## GaNi<sub>18</sub>O<sub>38</sub> in R-3
r²SCAN results
remark: the magnetic order is undecided
maximum local magnetic moment: 0.08 μ_B
saturation magnetic polarisation J<sub>s</sub>: 0.02 T
Fermi-level spin polarization magnitude: 73 %
FM stabilisation energy against the most favourable competing order: 3 meV per magnetic atom

## AgRuV<sub>2</sub> in P4/nmm
r²SCAN results
maximum local magnetic moment: 1.59 μ_B
saturation magnetic polarisation J<sub>s</sub>: 0.00 T
Fermi-level spin polarization magnitude: 0.00 %
FM stabilisation energy against the most favourable competing order: -6 meV per magnetic atom

## Mn<sub>3</sub>V<sub>3</sub>C in Fd-3m
r²SCAN results
maximum local magnetic moment: 2.73 μ_B
saturation magnetic polarisation J<sub>s</sub>: 0.09 T
Fermi-level spin polarization magnitude: 3 %

## Al<sub>3</sub>FeMn<sub>2</sub> in P-3m1
GGA-PBEsol results
maximum local magnetic moment: 2.02 μ_B
saturation magnetic polarisation J<sub>s</sub>: 0.67 T
Fermi-level spin polarization magnitude: 65 %
FM stabilisation energy against the most favourable competing order: 16 meV per magnetic atom

## NiZn<sub>3</sub>S<sub>5</sub> in Pmn2<sub>1</sub>
r2SCAN+rVV10 results
remark: the magnetic order is undecided
maximum local magnetic moment: 1.27 μ_B
saturation magnetic polarisation J<sub>s</sub>: 0.00 T
Fermi-level spin polarization magnitude: 0.00 %
FM stabilisation energy against the most favourable competing order: -65 meV per magnetic atom

## VSe (vanadium(II) selenide) in R-3m
r2SCAN+rVV10 results
maximum local magnetic moment: 2.43 μ_B
saturation magnetic polarisation J<sub>s</sub>: 0.00 T
FM stabilisation energy against the most favourable competing order: -217 meV per magnetic atom

## PtFeSi<sub>2</sub> in Pmn2<sub>1</sub>
r²SCAN results
maximum local magnetic moment: 1.78 μ_B
saturation magnetic polarisation J<sub>s</sub>: 0.00 T
Fermi-level spin polarization magnitude: 0.00 %
FM stabilisation energy against the most favourable competing order: -50 meV per magnetic atom

## Mn<sub>2</sub>Ba<sub>3</sub>As<sub>2</sub>Te<sub>2</sub> in Pnma
r2SCAN+rVV10 results
maximum local magnetic moment: 4.07 μ_B
saturation magnetic polarisation J<sub>s</sub>: 0.00 T
FM stabilisation energy against the most favourable competing order: -192 meV per magnetic atom

## CoGa2VTe6 in R-3m
r2SCAN+rVV10 results
maximum local magnetic moment: 2.37 μ_B
saturation magnetic polarisation J<sub>s</sub>: 0.00 T
Fermi-level spin polarization magnitude: 0.00 %
FM stabilisation energy against the most favourable competing order: -56 meV per magnetic atom

## CoCs<sub>2</sub>Br<sub>4</sub> in Pnma
r2SCAN+rVV10 results
maximum local magnetic moment: 2.48 μ_B
saturation magnetic polarisation J<sub>s</sub>: 0.00 T
FM stabilisation energy against the most favourable competing order: -3 meV per magnetic atom

## MoNbO<sub>2</sub> in Pm
r²SCAN results
remark: the magnetic order is undecided
maximum local magnetic moment: 0.46 μ_B
saturation magnetic polarisation J<sub>s</sub>: 0.06 T
Fermi-level spin polarization magnitude: 9 %
FM stabilisation energy against the most favourable competing order: 0.0 meV per magnetic atom

## SnZr<sub>6</sub>Si<sub>2</sub> in P2<sub>1</sub>/m
r²SCAN results
remark: the magnetic order is undecided
maximum local magnetic moment: 0.21 μ_B
saturation magnetic polarisation J<sub>s</sub>: 0.00 T
Fermi-level spin polarization magnitude: 13 %
FM stabilisation energy against the most favourable competing order: -2 meV per magnetic atom

## IrFe<sub>3</sub>Ca<sub>2</sub>Ge<sub>4</sub> in P1
r²SCAN results
maximum local magnetic moment: 2.67 μ_B
saturation magnetic polarisation J<sub>s</sub>: 0.00 T
Fermi-level spin polarization magnitude: 0.00 %
FM stabilisation energy against the most favourable competing order: -44 meV per magnetic atom

## TcCa<sub>6</sub>O<sub>8</sub> in Fm-3m
r²SCAN results
maximum local magnetic moment: 1.76 μ_B
saturation magnetic polarisation J<sub>s</sub>: 0.00 T
FM stabilisation energy against the most favourable competing order: -5 meV per magnetic atom

## Au<sub>2</sub>Mn<sub>2</sub>Te in Cmcm
r2SCAN+rVV10 results
maximum local magnetic moment: 4.26 μ_B
saturation magnetic polarisation J<sub>s</sub>: 0.00 T
Fermi-level spin polarization magnitude: 0.00 %
FM stabilisation energy against the most favourable competing order: -15 meV per magnetic atom

## SrScO in P-1
r²SCAN results
remark: the magnetic order is undecided
maximum local magnetic moment: 0.09 μ_B
saturation magnetic polarisation J<sub>s</sub>: 0.01 T
Fermi-level spin polarization magnitude: 1 %